Calculated properties

* Bi12Sc11InO48 [C2]: r²SCANh calculated band gap with spin-orbit coupling 2.46 eV, density 7.16 g/cm³, energy above competing phases 29 meV/atom
* MgZrN2 [I41/amd]: DFT-HSE06 calculated least direct gap 1.58 eV
* LiCu2Si [Fm-3m], (110) surface: DFT-r2SCAN surface energy 1.13 J/m2
* In3SbTe3(010) slab [Cm]: HSE06, as a correction to r²SCAN+rVV10 ionisation energy by HSE06 5.13 eV, electron affinity by HSE06 at the most stable face 4.37 eV